Simulation summary

Crystal; System; Functional; Remark; Mean energy of the minority-spin Se p level in the conduction band (above the valence band edge) [eV]; Bottom of the minority-spin Se p level in the conduction band (above the valence band edge) [eV]; Top of the minority-spin Se p level in the conduction band (above the valence band edge) [eV]; Filling of the minority-spin Se p level in the conduction band [%]; Share on Se of the minority-spin Se p level in the conduction band [%]
β-Ga2O3 (C2/m) with Se on 4.17% of the Ga sites (1.6×10²¹ cm⁻³); periodic array of neutral dopants, site beside 4 O, at the undoped r2SCAN lattice, site symmetry m, no spin-orbit coupling; DFT-r2SCAN; "not checked against measurements; another form is close in energy, and other methods may prefer it"; 5.03; 4.57; 5.48; 0.0; 39